DFT results

rev-vdW-DF2 gives trimethylchlorosilane (TMCS) adsorbed on clean Ru(10-10) (coverage 1.09 per nm², intact) (remark: the same calculation in r2SCAN+rVV10 missed its lab check; at best metastable, as a reacted form is lower in r2SCAN+rVV10) a ΔE_ads (negative means binding) of -0.92 eV.